First-principles data

a single Au adatom on graphene was studied in r2SCAN+rVV10, where its distance to the nearest C atom (at the easiest hop's saddle) equals 2.51 Å, its height above the clean surface's outermost atom (at the easiest hop's saddle) equals 2.50 Å, its Bader charge (at the easiest hop's saddle) equals -0.07 e and its magnitude of its Hirshfeld spin moment (at the easiest hop's saddle) equals 0.80 μB.